Task: estimate the vdW-DF result for an isolated sheet of MoSn2S6 (C2/m) (layer number N = 1).
Answer: E_form -0.5 eV atom⁻¹

Task: estimate the GGA-PBEsol result for AuCd (P-6m2).
Answer: E_form -0.1 eV atom⁻¹
When AuCd (phase not stated) is measured, the formation enthalpy is -9.28 kcal/mol (298.15 K).

Task: estimate the GGA-PBEsol result for HfTiN2 (P-3m1).
Answer: E_form -1.6 eV atom⁻¹

Q: What does DFT-LDA give for AgAuNi4Sn4 (Pm)?
A: The E_form is -0.2 eV atom⁻¹.

Task: estimate the GGA-PBE result for BaSr2Zr2SnO9 (Cmmm).
Answer: E_form -2.9 eV atom⁻¹

Q: What does GGA-PBEsol give for LuSc3Os8 (P3m1)?
A: The E_form is -0.4 eV atom⁻¹.

Q: What does SCAN give for an isolated sheet of NbSe2 (niobium(IV) selenide) (P6_3/mmc) (layer number N = 1) (remark: doubtful: it includes the strain energy of another functional's geometry)?
A: The E_form is -0.9 eV atom⁻¹.

Q: What does GGA-PBE give for HfTiSi2 (P2_1/m) (remark: doubtful: it includes the strain energy of another functional's geometry)?
A: The E_form is -0.8 eV atom⁻¹.

Q: What does revPBE give for Hf3P2S3 (P-62m)?
A: The E_form is -1.1 eV atom⁻¹.

Task: estimate the GGA-PBEsol result for Sb4S3Te3 (Cm).
Answer: E_form 0.1 eV atom⁻¹

Q: What does GGA-PBE give for Pb3CdTe4 (R-3m) (remark: doubtful: it includes the strain energy of another functional's geometry)?
A: The E_form is -0.4 eV atom⁻¹.

Q: What does SevenNet-l3i5 (machine-learned potential) give for NaLiB2O4 (Pc)?
A: The E_form is -2.3 eV atom⁻¹.

Task: estimate the GGA-PBEsol result for an isolated sheet of NbWTe2S2.
Answer: E_form -0.6 eV atom⁻¹

Task: estimate the MACE-MPA-0 (machine-learned potential) result for HfZrSiGeO8 (I-4m2).
Answer: E_form -3.0 eV atom⁻¹

Task: estimate the r2SCAN+D4 result for Cd2Zn3S3Te2 (R3m) (remark: doubtful: it includes the strain energy of another functional's geometry).
Answer: E_form -0.7 eV atom⁻¹

Task: estimate the DFT-LDA result for B2 AlNi (Pm-3m) (remark: doubtful: it includes the strain energy of another functional's geometry).
Answer: E_form -0.7 eV atom⁻¹
When it is measured, the formation enthalpy is -117.6 kJ/mol (298 K, solid alloy from solid Ni and Al).